DFT results

CuRh2Se4 [Fd-3m] was studied in r2SCAN, where its density equals 7.11 g/cm3, its energy relative to the most stable decomposition products equals -40 meV per atom, its cohesion energy equals 4.04 eV per atom and its density of states at the Fermi energy equals 0.75 per eV per atom.